Simulation summary

With r²SCAN+rVV10, we obtain for the (0001) surface of MoW3Ta3LaS14 (space group P-6, No. 174) (remark: may be polar) a specific surface energy of 0.7 J/m2.

Calculations on the (010) surface of trilithium vanadate (space group Pmn21, No. 31) with r2SCAN yield a specific surface energy of 0.5 J/m2.

With r2SCAN, we obtain for the (201) surface of ZrRhGe (space group Pnma) a specific surface energy of 2.0 J/m2.

Calculations on the (021) surface of rubidium silver vanadium selenide Rb2AgVSe4 (space group Fddd, No. 70) with r²SCAN+rVV10 yield a specific surface energy of 0.1 J/m2.

With r2SCAN, we obtain for the (110) surface of TaFeOsAl intermetallic (space group F-43m, No. 216) (no spin) a specific surface energy of 3.1 J/m2.

Calculations on the (0001) surface of Cu3Cs2O2Br (space group P-3m1, No. 164) with r²SCAN+rVV10 yield a specific surface energy of 0.4 J/m2.

With r²SCAN+rVV10, we obtain for the (001) surface of CuNb7S16 (space group P2/c) a specific surface energy of 0.2 J/m2.

Calculations on the (100) surface of Ni5Al6 (space group Immm) (no spin) with r2SCAN yield a specific surface energy of 1.8 J/m2.

With r2SCAN, we obtain for the (130) surface of HfZr2Ni2 intermetallic (space group Pnnm, No. 58) (no spin) a specific surface energy of 2.0 J/m2.

With r2SCAN, we obtain for the (211) surface of pyrochlore Sc2Mn2O7 a specific surface energy of 2.0 J/m2.

Calculations on the (01-13) surface of KLa2AsSe2 (space group P-3m1) with r²SCAN+rVV10 yield a specific surface energy of 0.6 J/m2.

Calculations on the (01-12) surface of lead germanide PbGe51 (space group R3, No. 146) with r2SCAN (remark: perhaps lowered by a distortion) yield a specific surface energy of 1.0 J/m2.

With r2SCAN, we obtain for the (111) surface of thallium silver sulfide TlAg47S24 (space group Pm, No. 6) (remark: perhaps lowered by a distortion) a specific surface energy of 0.4 J/m2.

Calculations on the (100) surface of sodium gold molybdenum oxide Na15AuMo8O32 (space group C2/m, No. 12) with r2SCAN yield a specific surface energy of 0.6 J/m2.

With r²SCAN+rVV10, we obtain for the (101) surface of RbMgWN3 (space group Cmcm) a specific surface energy of 1.1 J/m2.

Calculations on the (110) surface of GaAgGe2O6 (space group C2/c, No. 15) with r2SCAN yield a specific surface energy of 0.7 J/m2.

With r2SCAN, we obtain for the (100) surface of Ta5Ag intermetallic (space group Cmmm, No. 65) a specific surface energy of 2.4 J/m2.

With r²SCAN+rVV10, we obtain for the (011) surface of cadmium tin telluride Cd3SnTe5 (space group P1, No. 1) a specific surface energy of 0.4 J/m2.

With r2SCAN, we obtain for the (210) surface of InAlI3 (space group P21/c) a specific surface energy of 0.1 J/m2.

With r2SCAN, we obtain for the (001) surface of Ir5Au2Ga5 intermetallic (space group P4mm, No. 99) a specific surface energy of 1.0 J/m2.

With r2SCAN, we obtain for the (111) surface of CrGa4 intermetallic (space group Im-3m, No. 229) (no spin) a specific surface energy of 1.7 J/m2.

Calculations on the (001) surface of In8RbAs7Te2 (space group P-4m2, No. 115) with r2SCAN yield a specific surface energy of 0.3 J/m2.

Calculations on the (110) surface of indium aluminum nitride InAl2N3 (space group Cmc21, No. 36) with r2SCAN yield a specific surface energy of 2.0 J/m2.

With r2SCAN, we obtain for the (010) surface of VRu3Ir2 intermetallic (space group Cmcm, No. 63) a specific surface energy of 3.0 J/m2.

Calculations on the (213) surface of indium(II) oxide (space group I4/mmm, No. 139) with r2SCAN yield a specific surface energy of 0.9 J/m2.

Calculations on the (121) surface of calcium terbium aluminum telluride CaTbAlTe4 (space group Pnma, No. 62) with r²SCAN+rVV10 yield a specific surface energy of 0.5 J/m2.

With optB86b-vdW, we obtain for the (001) surface of LaBi (space group I4/mmm) a specific surface energy of 0.1 J/m2.

With r2SCAN, we obtain for the (210) surface of LiAuAl intermetallic (space group F-43m, No. 216) a specific surface energy of 0.6 J/m2.

With r²SCAN+rVV10, we obtain for the (101) surface of NiIn8Se6 (space group Pnnm) (no spin) a specific surface energy of 0.5 J/m2.

With r²SCAN+rVV10, we obtain for the (211) surface of cesium palladium iodide Cs2PdI4 (space group P4/mmm, No. 123) (remark: may be polar) a specific surface energy of 0.2 J/m2.

With r2SCAN, we obtain for the (110) surface of cadmium zinc oxide CdZnO2 (space group Pmc21, No. 26) a specific surface energy of 0.9 J/m2.

With r2SCAN, we obtain for the (311) surface of LiLaPd6B (space group F-43m) a specific surface energy of 1.4 J/m2.